Simulation summary

* RuO2* decomposition to RuO* + O* on RuAl(110): non-spin-polarized r²SCAN+rVV10//rev-vdW-DF2 in VASP (remark: the same calculation in rev-vdW-DF2 missed its lab check; these minima needn't be the lowest) forward barrier height from the neighboring reactant-side minimum to the saddle point 0.161 eV, reverse Ea from the product-side minimum next to the TS 0.006 eV